Calculated properties

HSE06 predicts that the Al<sub>Si</sub>-Al<sub>Si</sub> complex in orthorhombic disilicon dinitride oxide (Si<sub>2</sub>N<sub>2</sub>O) (Cmc2<sub>1</sub>) (charge -1, spin 1/2, about C1 symmetry, nucleus: O with 2 Si at 1.62 to 1.63 Å, 2.71 Å from the atom with the most spin) has an isotropic ¹⁷O HFCC of -4.29 MHz, an anisotropic ¹⁷O hyperfine coupling constant b (A∥ = a + 2b) of -4.66 MHz, a ¹⁷O C<sub>Q</sub> of -5.26 MHz, an asymmetry parameter η of 0.18, a Voronoi spin population of the atom of 0.024 electrons and a N<sub>s</sub>↑ − N<sub>s</sub>↓ in the atom's PAW sphere of 0.001 electrons.
r2SCAN on HSE06 geometries gives Cr<sub>Ti</sub> in antiferrodistortive strontium titanium oxide (charge 0, spin 1, about C1 symmetry, nucleus: O with 1 Ti at 1.89 Å, 1 Cr at 1.97 Å and 2 Sr at 2.69 to 2.70 Å, 1.97 Å from the atom with the most spin) (remark: some of the distortion may be the host's own; in a test radical the isotropic part was over 25% off the all-electron value) an isotropic ¹⁷O HFCC of -0.76 MHz and an anisotropic ¹⁷O hyperfine coupling constant b (A∥ = a + 2b) of 1.11 MHz.